Formula	Symmetry	Functional	Remark	Result	experimental value
2H-zinc sulfide	-	HSE06	-	calculated smallest valence-to-conduction band separation at the same k-point 3.44 eV	band gap 3.91 eV (2H, 2 K, gap at Gamma)
half-Heusler ZrPdSn	-	r²SCAN	-	calculated smallest valence-to-conduction band separation at the same k-point 1.26 eV	-
La2ZnTi3O10	I-4m2	HSE06	-	calculated smallest valence-to-conduction band separation at the same k-point 3.89 eV; density 5.47 g/cm3; energy above the lowest-energy combination of other phases 45 meV per atom	-
Cu₂ZnSiTe₂Se₂	#5	HSE06	-	calculated smallest valence-to-conduction band separation at the same k-point 1.57 eV; calculated band gap with SOC 1.43 eV; density 5.43 g/cm3; energy above the lowest-energy combination of other phases 19 meV per atom	-
K₂Dy(CO₃)(PO₄)	#11	HSE06	4f levels left out	calculated smallest valence-to-conduction band separation at the same k-point 6.29 eV; calculated band gap with SOC 6.23 eV	-
Sr6ScAl(BO3)6	R-3	HSE06	-	calculated smallest valence-to-conduction band separation at the same k-point 6.93 eV; density 4.17 g/cm3; energy above the lowest-energy combination of other phases -5 meV per atom	-
stannite CuZn₂InS₄	#121	HSE06	-	calculated smallest valence-to-conduction band separation at the same k-point 2.09 eV	-
bismuth indium gallium sulfide BiIn₂GaS₆	#11	HSE06	-	calculated smallest valence-to-conduction band separation at the same k-point 2.76 eV	-
YFeSbO₆	#5	HSE06	-	calculated smallest valence-to-conduction band separation at the same k-point 2.28 eV	-
magnesium niobium nitride Mg₂NbN₃	#14	HSE06	-	calculated smallest valence-to-conduction band separation at the same k-point 2.38 eV	-
Ga₂GeS	#122	r²SCAN	-	calculated smallest valence-to-conduction band separation at the same k-point 1.16 eV	-
barium calcium dysprosium oxide BaCaDy₄O₈	#26	PBE0	4f levels left out	calculated smallest valence-to-conduction band separation at the same k-point 5.68 eV; calculated band gap with SOC 5.67 eV	-